DFT results

## orthorhombic Si₂GeSn in Pmm2, (001) plane strained biaxially by +1.5%
DFT (PBEsol) results
distance from germanium to the furthest atom in its first coordination sphere: 2.606 angstrom
out-of-plane strain normal to (001): -1.243 %